Computed values

Crystal; Symmetry; Case; Functional; Result
NbVN2; P63/mmc; -; r²SCAN; "density 7.19 g/cm^3; energy above the lowest-energy combination of other phases 69 meV atom⁻¹; energy of cohesion 6.45 eV atom⁻¹; density of states at the Fermi energy 0.32 per eV per atom"
Ti2TaO6; P-421m; -; r²SCAN+U; "density 6.21 g/cm^3; energy above the lowest-energy combination of other phases 1 meV atom⁻¹"
Cr2Be17; R-3m; -; r²SCAN; "density 2.65 g/cm^3; energy above the lowest-energy combination of other phases 18 meV atom⁻¹; energy of cohesion 3.83 eV atom⁻¹; density of states at the Fermi energy 0.15 per eV per atom"
Rb2BaTe2O8; P-1; -; r²SCAN; "density 4.58 g/cm^3; energy of cohesion 4.03 eV atom⁻¹"
AlTi4Mo16Se12S20; P-43m; -; r²SCAN; "density 5.34 g/cm^3; energy above the lowest-energy combination of other phases 97 meV atom⁻¹; energy of cohesion 4.69 eV atom⁻¹"
RhC3O6; R-3; no spin; r²SCAN+rVV10; "density 2.64 g/cm^3; energy of cohesion 5.67 eV atom⁻¹"
U2IrZn3; R-3m; -; r²SCAN; "density 13.47 g/cm^3; energy above the lowest-energy combination of other phases 72 meV atom⁻¹; energy of cohesion 4.03 eV atom⁻¹; density of states at the Fermi energy 0.74 per eV per atom"
Y2PtSe5; P-1; -; r²SCAN+rVV10; "density 6.93 g/cm^3; energy above the lowest-energy combination of other phases 168 meV atom⁻¹; energy of cohesion 4.91 eV atom⁻¹"
Y2BeO4; P21/c; -; r²SCAN; "density 5.37 g/cm^3; energy above the lowest-energy combination of other phases 64 meV atom⁻¹; energy of cohesion 6.90 eV atom⁻¹"
YGa3Ge; R3m; no spin; r²SCAN; "density 5.66 g/cm^3; energy of cohesion 3.66 eV atom⁻¹; density of states at the Fermi energy 0.441 per eV per atom"
RhNbF8; P-1; -; r²SCAN+rVV10; "density 4.24 g/cm^3; energy above the lowest-energy combination of other phases 24 meV atom⁻¹; energy of cohesion 4.69 eV atom⁻¹"
Cu2SnO5; P1; -; r²SCAN+rVV10; "density 5.89 g/cm^3; energy above the lowest-energy combination of other phases 123 meV atom⁻¹; energy of cohesion 4.28 eV atom⁻¹; density of states at the Fermi energy 0.14 per eV per atom"
Cs2MnGaO4(OH)4; P1; non-spin-polarized; r²SCAN+rVV10; "density 3.62 g/cm^3; energy of cohesion 4.04 eV atom⁻¹"
Ca3Mn2Ni4As6; I4/mmm; -; r²SCAN; "density 5.66 g/cm^3; energy above the lowest-energy combination of other phases 44 meV atom⁻¹; energy of cohesion 3.98 eV atom⁻¹; density of states at the Fermi energy 0.38 per eV per atom"
Fe7Ge; Fm-3m; -; r²SCAN+rVV10; "density 7.99 g/cm^3; energy above the lowest-energy combination of other phases 90 meV atom⁻¹; energy of cohesion 4.80 eV atom⁻¹; density of states at the Fermi energy 0.60 per eV per atom"
ZnAl2SnO6; R3; -; r²SCAN+rVV10; "density 5.66 g/cm^3; energy above the lowest-energy combination of other phases 103 meV atom⁻¹; energy of cohesion 5.52 eV atom⁻¹"